First-principles data

r2SCAN+rVV10 run on Al4GeSb2Te (I-42m) finished: crystallographic density Dx = 4.11 g/cm3, decomposition energy ΔEd (compound minus competing phases) = 5 meV atom⁻¹, cohesive energy = 3.63 eV/atom
PBEsol run on Hf2Zr2O (C2/m, monoclinic) finished: crystallographic density Dx = 10.12 g/cm3, decomposition energy ΔEd (compound minus competing phases) = 32 meV atom⁻¹, DOS(EF) = 0.52 per eV per atom
r2SCAN+rVV10 run on Ge3TeSe2 (P3m1, trigonal) finished: crystallographic density Dx = 5.75 g/cm3, decomposition energy ΔEd (compound minus competing phases) = 55 meV atom⁻¹, cohesive energy = 3.48 eV/atom
r2SCAN+rVV10 run on Li2TiTeO6 (Pnn2, orthorhombic) finished: crystallographic density Dx = 4.59 g/cm3, decomposition energy ΔEd (compound minus competing phases) = -18 meV atom⁻¹, cohesive energy = 5.02 eV/atom
r2SCAN run on Pt8In2As (P4/mmm, tetragonal) finished: crystallographic density Dx = 17.24 g/cm3, decomposition energy ΔEd (compound minus competing phases) = -2 meV atom⁻¹, cohesive energy = 5.24 eV/atom, DOS(EF) = 0.49 per eV per atom
r2SCAN+rVV10 run on MgGa2SnN4 (I-42m, tetragonal) finished: crystallographic density Dx = 5.63 g/cm3, decomposition energy ΔEd (compound minus competing phases) = 44 meV atom⁻¹, cohesive energy = 4.41 eV/atom
r2SCAN run on Cu2SiS3 (Cmc2_1, orthorhombic) finished: crystallographic density Dx = 3.99 g/cm3, decomposition energy ΔEd (compound minus competing phases) = 8 meV atom⁻¹, cohesive energy = 4.09 eV/atom; vs experimental value: density 3.81 g/cm³ (high-temperature form)
r2SCAN run on Lu5Ge3 (P6_3/mcm, hexagonal) finished: crystallographic density Dx = 9.97 g/cm3, decomposition energy ΔEd (compound minus competing phases) = -65 meV atom⁻¹, cohesive energy = 5.03 eV/atom, DOS(EF) = 0.43 per eV per atom